First-principles data

PBEsol on HSE06 geometries gives the V_Si-V_C complex in 4H-silicon carbide (4H polytype, charge 0, spin 1, on the hexagonal site of Si and the quasi-cubic site of C, about Cs symmetry, nucleus: C with 4 Si at 1.88 to 1.90 Å, 2.98 Å from the atom with the most spin) (remark: the ground state is unsure) an isotropic ¹³C hyperfine coupling a of 7.32 MHz, an axial ¹³C hyperfine coupling b (A∥ = a + 2b) of 1.63 MHz and a net spin on the atom (in its Voronoi cell) of 0.032 electrons.